Calculated properties

r2SCAN gives Na4SnPb3Br12 in I4/m, #87 a theoretical band gap of 1.97 eV.
HSE12 gives Cu2NiAl3 in P4/mmm, #123 a theoretical band gap of 0.00 eV.
TPSS predicts that GeSb2Se2Te2 in R-3m (at 0.5 GPa) has a theoretical band gap of 0.00 eV.
PBEsol gives TiCoCu4 in F-43m (on the lattice of ZrCoCu4) (remark: doubtful) a theoretical band gap of 0.00 eV.
HSE06 predicts that MoAsP in Pca21, #29 (+2% biaxial strain in the (001) plane) has a theoretical band gap of 0.00 eV.
HSE03 predicts that Hf4ZrS9Se in P3m1, #156 has a theoretical band gap of 0.98 eV.
HSE06 gives Rb4CsI5 in Immm a theoretical band gap of 4.92 eV.
HSE06 predicts that Zr2VNi3 in R-3m, #166 has a theoretical band gap of 0.00 eV.
evGW0@r2SCAN predicts that MgCu2SiSSe3 in Cm, #8 (Cm order with 67% unlike pairs) has a theoretical band gap of 1.96 eV.
PBE0 gives C6H4BrNO3 in P21/c, #14 a theoretical band gap of 3.16 eV.
rVV10 predicts that ferrocene (C10H10Fe) in P21/c, #14 (at 1 GPa) has a theoretical band gap of 2.50 eV.
PBEsol+DMFT predicts that Ti5Pd2 in I4/mmm, #139 has a theoretical band gap of 0.00 eV.
HSE03 gives ScHI2 in R3m, #160 (+3% shear strain between [1-100] and [0001]) a theoretical band gap of 2.71 eV.
HSEsol+SOC gives PbSiCl6 in Fm-3m, #225 a theoretical band gap of 2.65 eV.
Experimentally, Ag2O (Pn-3m) has a band gap of 1.46 eV. HSE06 gives silver(I) oxide in Imma, #74 a theoretical band gap of 0.85 eV.
SCAN0 predicts that Gd2CN2O2 in P-3m1, #164 (on the lattice of Ho2CN2O2) has a theoretical band gap of 5.78 eV.
vdW-DF-cx predicts that ScIn3AlN5 in Imm2, #44 (+3% biaxial strain in the (001) plane) has a theoretical band gap of 0.60 eV.
DSH gives LaLiCdAs2 in P3m1, #156 (+0.75% biaxial strain in the (0001) plane) a theoretical band gap of 1.23 eV.
PBEsol predicts that Al4N3P in R3m (on the lattice of Ga4N3P) has a theoretical band gap of 0.00 eV.
HSE06 predicts that Sc2PdSb3 in P-4m2, #115 (+1.5% biaxial strain in the (001) plane, other dimensions held) has a theoretical band gap of 0.00 eV.
HSE06 predicts that Zr6CuBi2 in P-62m, #189 has a theoretical band gap of 0.00 eV.
evGW0@r2SCAN gives MgBePbGeAs4 in C2, #5 (on the lattice of MgBeSnPbAs4) (remark: doubtful) a theoretical band gap of 0.36 eV.
TASK predicts that NaBaLaBr6 in P3, #143 (+1% biaxial strain in the (0001) plane, other dimensions held) has a theoretical band gap of 3.99 eV.
HSEsol gives ordered ScSe0.2S0.8 in Immm, #71 (-1.5% uniaxial strain along [100], other dimensions held) a theoretical band gap of 0.00 eV.